Simulation summary

SrPdAuSi₂ (I4̄m2) (-2.4% uniaxial strain along [110]) was studied in PBEsol, where its mean atomic volume equals 18.5 Å³ per atom.
Within HSE06, NaGaAs (C2/m) (+1.12% shear strain between [001] and [010]) (remark: without LO-TO splitting) is found to have a highest optical phonon frequency at Γ of 266 cm⁻¹.